{"compound": "Co2SiGe", "space_group": "P21", "method": "r2SCAN", "ΔH_mix relative to CoSi (P213) and CoGe (P213) [meV atom⁻¹]": 27.30}